* Mn substituting for Si at the (113) twin boundary in C54 TiSi2, 1.4 solute atoms per nm², with a the shortest axis and c the longest: RPBE (remark: not checked against measurements) segregation energy from the same sort of site in bulk TiSi2 (negative if bound) at the most stable site -2.04 eV